DFT results

LaO2TeY in #107, T = 600 K | DFT-r2SCAN | median vg of heat-carrying phonons along the κ_max direction 2.0 km/s | median phonon lifetime (heat-carrying modes, κ_max direction) 1.7 ps